{"formula": "GaN", "sg": "P-6m2", "case": "at 10 GPa", "xc": "DFT-PBE", "remark": "doubtful: it includes the strain energy of another functional's geometry", "enthalpy relative to the P63/mmc structure [meV/atom]": 638.7}
{"formula": "SiO2", "sg": "P41212", "case": "at 4 GPa", "xc": "SevenNet-0 (machine-learned potential)", "enthalpy relative to the P63/mmc structure [meV/atom]": -92.64}
{"formula": "CuO", "sg": "F-43m", "case": "at 1 GPa", "xc": "SCAN", "remark": "doubtful: it includes the strain energy of another functional's geometry", "enthalpy relative to the P63/mmc structure [meV/atom]": -120.8}
{"formula": "GaP", "sg": "P-6m2", "case": "at 1.5 GPa", "xc": "revTPSS", "remark": "doubtful: it includes the strain energy of another functional's geometry", "enthalpy relative to the P63/mmc structure [meV/atom]": -38.87}